Computed values

Formula & Space group & Case & Functional & Remark & Result \\
\hline
AuNiSb (110) surface & F$\bar{4}$3m & 4.2 Å thick film & r²SCAN & - & mean NN distance 2.524 Å; slab thickness d between the centres of the outermost atoms 2.056 Å; smallest interatomic separation 2.523 Å \\
Ti$_3$Nb$_3$Ta$_2$C$_6$ & Pm & - & HSE & - & calculated energy band gap 0.0 eV \\
K$_3$NaMo$_2$O$_8$ & P$\bar{3}$m1 & S on the O site (S$_{O}$) (3-fold site), 1/24 substitution & HSE & - & substitution energy 2.1 eV \\
CoPdO$_3$ & R$\bar{3}$ & neutral O self-interstitial (O$_{i}$), pure-element reservoirs, 40-atom supercell & HSE & doubtful: it includes the strain energy of another functional's geometry & defect formation energy 1.9 eV \\
CsScS$_2$ & R$\bar{3}$m & Ti on the Sc site (Ti$_{Sc}$), 1/7 substitution & PBEsol+SOC & - & M$_{tot}$ per cell 0.999 Bohr magnetons; largest local magnetic moment (spin contribution) 0.673 Bohr magnetons; highest atom-resolved orbital moment m$_L$ in absolute value 0.005 Bohr magnetons \\
Sc$_5$Ir$_3$ & P$\bar{1}$ & neutral H interstitial (H$_{i}$), supercell size: 32 atoms, chemical potential limit: Sc-rich & HSE & doubtful: it includes the strain energy of another functional's geometry & defect formation energy -0.5 eV \\
FeNiZn$_2$ & P4mm & - & PBEsol+DMFT & - & largest long-lived d-shell local moment in the paramagnetic state 2.062 Bohr magnetons; highest instantaneous on-site magnetic moment of the d electrons 2.449 Bohr magnetons \\
Y$_2$Hf$_2$N$_3$ (010) surface & C2/m & 6.7 Å thick film & HISS & doubtful: it includes the strain energy of another functional's geometry & surface energy per unit area 2.0 J m-2 \\
Ni$_3$CuAl$_3$ (11$\bar{2}$0) surface & R3m & 6.7 Å thick film & r²SCAN & - & calculated energy band gap 0.0 eV \\
GaAl$_4$As$_3$Sb$_2$ (100) surface & I$\bar{4}$m2 & 8.3 Å thick film & HSE & - & mean NN distance 2.489 Å; slab thickness d between the centres of the outermost atoms 7.287 Å; smallest interatomic separation 2.429 Å \\
TaNbNi (100) surface & Fddd & 5.0 Å thick film & HSE & - & work function φ 4.2 eV \\
Ba$_6$IrO$_2$ & C2/m & Ca on the Ba site (Ca$_{Ba}$) (next to 3 O), 1/18 substitution & r²SCAN & - & a 14.95 Å; b-axis length 4.391 Å; unit-cell parameter c 12.16 Å; mean distance between the dopant and its 3 nearest neighbours 2.259 Å; ΔV$_{atom}$/V$_{atom}$ -2.374 % \\
MnWO4 (manganese tungstate) & Cmcm & neutral W interstitial, 36-atom cell & r²SCAN & not the ground state & M$_{tot}$ per cell 30 Bohr magnetons; largest local magnetic moment (spin contribution) 4.329 Bohr magnetons \\
MnFePd2Ni4 & Pm & - & r²SCAN & - & average DOS within approximately ±0.4 eV of the Fermi level 0.518 states/eV per atom; DOS spin polarization near E$_F$ -46.99 %; largest local magnetic moment (spin contribution) 3.911 Bohr magnetons \\
ordered CdS$_{0.4}$Se$_{0.6}$ (100) surface & I$\bar{4}$m2 & 8.5 Å thick film & HSEsol & - & IP 6.4 eV \\
Zr$_2$Sn$_3$Se$_{10}$ & C2/m & - & HSE06+D3 & - & calculated energy band gap 1.2 eV \\